Simulation summary

When 2H-MoTe₂ (-1.5% strain along [11̄00], no Poisson relaxation) is calculated with r²SCAN+rVV10, the energy relative to the unstrained cell is 2.439 meV/atom and the uniaxial stress, positive in tension is -2.042 GPa. When Ru2RhNiAl4 [Pmm2] (-3% uniaxial strain along [100]) is calculated with HISS, the volume is 12 Å³/atom. When tetragonal WRu₂Ni [I4/mmm, #139] is calculated with r²SCAN, the density of states within about 0.2 eV of the Fermi level is 1.036 states/eV per atom and the mean Fermi velocity is 4.050 10⁵ m/s. When orthorhombic HfVC [Fmmm, #69] is calculated with PBEsol, the formation energy is -0.1 eV/atom. We ran vdW-DF2 on sudovikovite (PtSe₂) (+1.5% strain along [112̄0], no Poisson relaxation) and found that its lowest optical phonon at the zone centre (negative if imaginary) is 135.5 cm⁻¹. We ran PBEsol+DMFT on trigonal Zr₂VC₃ [P3̄m1, #164] (cell parameters taken from Ta₂VC₃) and found that its largest lasting moment of a d shell in the paramagnet is 0.138 μB, its largest instantaneous moment of a d shell is 1.707 μB and its mass enhancement of the quasiparticles is 1.104. We ran PBEsol on KCdAs [P4/nmm] and found that its lowest optical phonon at the zone centre (negative if imaginary) is 63.59 cm⁻¹, its mean lattice thermal conductivity at 300 K is 1.801 W/(m K), its lattice thermal conductivity across the c axis at 300 K is 2.203 W/(m K), its lattice thermal conductivity along the c axis at 300 K is 0.998 W/(m K) and its mean lattice thermal conductivity at 300 K with a single isotope of each element is 1.811 W/(m K). When tetragonal LiCuInGaTe₄ [I4̄, #82] is calculated with PET-OMat-S (machine-learned potential), the formation energy is -0.5 eV/atom. When orthorhombic BeCd₂S₂Se [Imm2, #44] is calculated with PBEsol (remark: doubtful), the mean electronic relative permittivity is 6.495 and the long-wavelength refractive index (mean over directions) is 2.549. When monoclinic Li₂NaInI₄ [P2/m, #10] is calculated with LDA, the mean electron effective mass is 0.37 m_e. We ran DD-r²SCANH on RbY2CsS4 [P-6m2] and found that its calculated band gap is 4.0 eV. We ran rMS-RPBEl on NbIr2 [I4/mmm] and found that its volume is 16 Å³/atom.